Simulation summary

Crystal; Case; Functional; Remark; Result
Al0.75Sc0.25N in the flat-layer P6_3/mmc-type hexagonal structure (planarity imposed), 4.17% of cation sites occupied by Lu; cell and ions relaxed to zero stress, single Al34Sc12Lu2N48 SQS cell; r2SCAN+rVV10; not checked against measurements; "unit-cell edge length a 3.417 Å; c 4.293 Å"
Hf0.5Zr0.5O2 (polar orthorhombic Pca2₁) doped with La on 6.25% of the cation sublattice and charge-balanced by vacancies on 1.56% of O sites; (001) thin film under -3% biaxial strain, one quasirandom Hf15Zr15La2O63 supercell; r2SCAN+rVV10; not checked against measurements; "unit-cell edge length a 5.123 Å; b-axis lattice parameter 4.914 Å; c 5.223 Å"
B-doped zinc-blende AlN (12.5% of cations replaced); cell and ions relaxed to zero stress, single Al42B6N48 SQS cell; r²SCAN; not checked against measurements; unit-cell edge length a 4.281 Å
wurtzite AlN with Cr on 41.7% of the cation sites; stress-free, one quasi-random Al28Cr20N48 cell; HSE06; "not checked against measurements; an electronic state is unsure"; "unit-cell edge length a 3.245 Å; c 4.650 Å"